First-principles data

When BaCa2Br6 (P-31m) is calculated with r2SCAN, the net spin moment is 0.00 μB per atom.
We ran r2SCAN on Ca10Si3O12(SO4)3F2 (No. 174) and found that its net spin moment is 0.00 μB per atom.